With DFT-r2SCAN, we obtain for TaCuCs<sub>2</sub>Se<sub>4</sub> in Fddd a magnetization M of 0.00 μB per atom.

With DFT (LDA), we obtain for Hg<sub>4</sub>MgEr<sub>3</sub> in Im-3m (remark: 4f moments left out) a magnetization M of 0.00 μB per atom.

With DFT-r2SCAN, we obtain for Cs<sub>6</sub>O in I4/mmm (remark: the magnetic order is undecided) a magnetization M of 0.07 μB per atom.

With r2SCAN+U, we obtain for V<sub>2</sub>La<sub>5</sub>O<sub>12</sub> in C2 (remark: the magnetic order is undecided) a magnetization M of 0.05 μB per atom.

With DFT-r2SCAN, we obtain for Al<sub>15</sub>BN<sub>16</sub> in P3m1 a magnetization M of 0.00 μB per atom.

With r2SCAN+U, we obtain for V<sub>3</sub>NiO<sub>8</sub> in P1 (remark: the magnetic order is undecided) a magnetization M of 0.25 μB per atom.

With DFT-r2SCAN, we obtain for TiZr<sub>15</sub>Zn<sub>16</sub>N<sub>32</sub> in Pm a magnetization M of 0.00 μB per atom.

Calculations on Re<sub>2</sub>VTa<sub>2</sub> in I4/mmm with DFT-r2SCAN yield a magnetization M of 0.00 μB per atom.